Q: What does HSE06 on r²SCAN geometries give for an O atom (bonded to 2 In and 1 Zn; 2.67 Å from the defect) at interstitial H (charge -1; as H on metal; nearest metals Zn at 1.7 Å, In at 1.8 Å, Ga at 3.0 Å, Zn at 3.0 Å and Ga at 3.5 Å) in a-InGaZnO$_4$ (cooling rate 270 K/ps) (remark: such values missed their lab check; a learned potential made the glass; usually not the lowest form at this charge)?
A: The nuclear quadrupole coupling constant C_Q of ¹⁷O is 5.60 MHz.